Simulation summary

Calculations on C₈H₂₀Cl₄Se₂Sn [P2₁/c, #14] (at 1 GPa) with HSE06+D3(BJ) (remark: doubtful) yield a direction-averaged hole mass m_h (harmonic mean) of 3.347 m_0.

Calculations on In₈P₇Sb [P4̄m2, #115] with r²SCAN+SOC yield a direction-averaged hole mass m_h (harmonic mean) of 0.134 m_0.

Calculations on PbSb2S4 [R-3m] with r²SCAN+rVV10 yield a direction-averaged hole mass m_h (harmonic mean) of 1.037 m_0, a polycrystalline shear modulus in the Voigt-Reuss-Hill approximation of 23.74 GPa, a VRH-averaged elastic modulus E of 59.43 GPa, an elastic constant C11 of 95.83 GPa and an elastic constant C12 of 30.80 GPa.

Calculations on BaAl₂TiO₆ [I4̄2m, #121] with DFT-r2SCAN yield a direction-averaged hole mass m_h (harmonic mean) of 1.189 m_0.

Calculations on elemental nitrogen [Immm, #71] (at 4.5 GPa) with rev-vdW-DF2 (remark: doubtful) yield a direction-averaged hole mass m_h (harmonic mean) of 3.265 m_0.

Calculations on VNbO₅ [P4/nmm, #129] (-0.75% uniaxial strain along [100]) with r²SCAN+D3(BJ) yield a direction-averaged hole mass m_h (harmonic mean) of 2.286 m_0, a total energy per atom referenced to zero strain of 0.330 meV per atom and a uniaxial stress σ (positive in tension) of -1.038 GPa.

With rSCAN, we obtain for In₃Ga₂AlP₆ [Pm, #6] (+4.5% shear strain between [010] and [100]) a direction-averaged hole mass m_h (harmonic mean) of 0.252 m_0.

Calculations on Na₃MnO₄ [I4̄2m, #121] with DFT-r2SCAN yield a direction-averaged hole mass m_h (harmonic mean) of 3.201 m_0 and a highest spin magnetic moment among all atomic sites of 1.719 Bohr magnetons.